{"compound": "Si(100)(2×1)-Cl, one Cl atop each dimer atom", "system": "etch step (*Si)2(*SiCl)SiCl + Cl(g) → (*Si)(*SiCl)SiCl2 + *Si• (Cl• breaking the Si-Si back bond; biaxially strained by +2%), 1.23 nm² supercell", "method": "rev-vdW-DF2//r2SCAN+rVV10", "remark": "not checked against measurements; without the halogen atom's spin-orbit coupling", "ΔE_ads before reaction (negative if bound) [eV]": -0.41, "energy of the product relative to the separated reactants [eV]": -1.53}
{"compound": "hydroxylated α-cristobalite SiO2(101) (single silanols, 4.9 OH/nm²)", "system": "reaction Ta-O-H* + SiCl4 → Ta-O-SiCl3* + HCl (next cycle's ligand exchange; following O-H* + TaCl5 → O-TaCl4* + HCl and then O-TaCl4* + H2O → O-TaCl3(OH)* + HCl and then O-TaCl3(OH)* + H2O → O-TaCl2(OH)2* + HCl and then O-TaCl2(OH)2* + H2O → O-TaCl(OH)3* + HCl and then O-TaCl(OH)3* + H2O → O-Ta(OH)4* + HCl; the grafted Ta is bonded to one O and one OH of the surface), cell area 1.63 nm²", "method": "HSE06-D3(BJ)//r2SCAN+rVV10", "remark": "not checked against measurements", "ΔE_ads of the pre-reaction complex (negative when bound) [eV]": -0.65, "reaction energy with reactants and products at infinite separation [eV]": -0.49, "reaction energy ΔE at the best site sampled, with reactants and products at infinite separation [eV]": -0.75, "reaction energy ΔE from non-interacting reactants to adsorbed products, desorption not included [eV]": -0.80, "energy required to desorb the gaseous product [eV]": 0.31}
{"compound": "clean GaAs (110) facet", "system": "reaction Ga(CH3)3(g) → Ga(CH3)2* + CH3* (dissociative adsorption; Ga(CH3)2 goes to the As atom and CH3 to the Ga atom) at two bonded surface atoms (bare Ga and bare As), 1.35 nm² supercell", "method": "HSE06-D3(BJ)//r2SCAN+rVV10", "remark": "not checked against measurements", "adsorption energy of the reactant before it reacts (negative values mean binding) [eV]": -1.14}
{"compound": "hydroxyl-covered α-Al2O3(0001) surface bearing 15.3 bridging OH groups nm⁻²", "system": "reaction O-H* + NiCp2 → O-Ni(C5H5)* + CpH (first ligand exchange), 1.37 nm² supercell", "method": "RPBE//r2SCAN+rVV10", "remark": "not checked against measurements", "adsorption energy of the reactant before it reacts (negative values mean binding) [eV]": 0.23, "energy of the separated products relative to the separated reactants [eV]": 1.78, "overall reaction energy at the best site found, separated reactants to separated products [eV]": 0.88, "product-complex energy relative to the separated reactants (products adsorbed, not yet desorbed) [eV]": 1.91, "ΔE_des of the gaseous product [eV]": -0.12}
{"compound": "hydroxylated m-HfO2(001) surface with 7.6 nm⁻² of bridging OH", "system": "reaction O-Zr(NMe2)3* + H2O → O-Zr(NMe2)2(OH)* + HNMe2 (co-reactant's ligand exchange; following O-H* + Zr(NMe2)4 → O-Zr(NMe2)3* + HNMe2; the grafted Zr is bonded to two O and one OH of the surface), cell area 1.06 nm²", "method": "r2SCAN+rVV10", "remark": "not checked against measurements", "ΔE_ads of the pre-reaction complex (negative when bound) [eV]": -1.08, "reaction energy with reactants and products at infinite separation [eV]": -0.48, "reaction energy ΔE at the best site sampled, with reactants and products at infinite separation [eV]": -1.01, "reaction energy ΔE from non-interacting reactants to adsorbed products, desorption not included [eV]": -1.57, "energy required to desorb the gaseous product [eV]": 1.09}
{"compound": "H-terminated Ge(111) (one H per surface Ge atom)", "system": "etch step (*Ge)SiBr3 + HCl(g) → *GeH + SiBr3Cl(g) (HCl breaking the last Si-Ge back bond), cell area 1.25 nm²", "method": "HSE06-D3(BJ)//r2SCAN+rVV10 with a ωB97M-V cluster correction", "remark": "not checked against measurements", "ΔE_ads prior to reaction (< 0 when bound) [eV]": -0.23, "ΔE_rxn with reactants and products at infinite separation [eV]": -0.05, "adsorbed product complex energy with respect to the isolated reactants [eV]": -0.50, "E_des of the gaseous product [eV]": 0.45}
{"compound": "(0001) surface of β-Si3N4 terminated by NH2 (6.0 nm⁻²) and NH (6.0 nm⁻²)", "system": "etch step (*N)2(*NH)Si(CF3) + HCl(g) → (*N)2(*NH)SiCl + CHF3(g) (HCl replacing CF3), cell area 1.50 nm²", "method": "HSE06-D3(BJ)//r2SCAN+rVV10 with a CCSD(T) cluster correction", "remark": "not checked against measurements; a proton is already shared or passed in the adsorbed state", "ΔE_ads prior to reaction (< 0 when bound) [eV]": -0.93}
{"compound": "otherwise clean GaP(001)-2×4 with mixed dimers", "system": "reaction PH3(g) + Cl* → PH2* + HCl(g) (exchange with a surface group; the molecule's H atom bonds to the surface group's Cl atom, and the rest of the molecule stays on the surface) at a surface Ga atom, a neighbouring P bears H, 2.36 nm² cell", "method": "r2SCAN+rVV10", "remark": "not checked against measurements", "ΔE_ads of the pre-reaction complex (negative when bound) [eV]": -0.75, "reaction energy with reactants and products at infinite separation [eV]": 0.65, "reaction energy ΔE from non-interacting reactants to adsorbed products, desorption not included [eV]": 0.41, "energy required to desorb the gaseous product [eV]": 0.24}
{"compound": "3C-SiC(001)-2x1, H-covered except at the site", "system": "reaction H2(g) + Cl* → H* + HCl(g) (exchange with a surface group; the two bonds swap partners) at a surface Si atom, neighbouring Si atom carrying H, lateral cell area 1.52 nm²", "method": "r2SCAN+rVV10", "remark": "not checked against measurements", "adsorption energy of the reactant before it reacts (negative values mean binding) [eV]": -0.03, "energy of the separated products relative to the separated reactants [eV]": 0.83, "product-complex energy relative to the separated reactants (products adsorbed, not yet desorbed) [eV]": 0.67, "ΔE_des of the gaseous product [eV]": 0.16}